Computed values

At the r²SCAN ΔSCF on r²SCAN+rVV10 geometries level, a surface Mo atom (bonded to 2 O and 10 Mo, and to O of the adsorbate; 1.1 Å below the adsorbate-free surface's top heavy atom) beside intact adsorbed MoOCl4 on Mo(110) with half a monolayer of O adsorbed at three-fold hollows in a (2×1) pattern (coverage 0.89 per nm²) (remark: its lab check passed, but had no case like this; partly dissociated, with a bond stretched by over 18%; at best metastable, as a reacted form is lower) shows a Mo 3d5/2 core-level binding energy relative to EF (calibrated against one experimental peak) of 228.45 eV, a ΔBE(Mo 3d5/2) vs. the substrate peak of 0.55 eV, an initial-state contribution to the substrate-referenced molybdenum 3d5/2 binding-energy shift of 0.69 eV and a final-state (screening) contribution to the Mo 3d5/2 binding energy shift from the substrate line of -0.14 eV.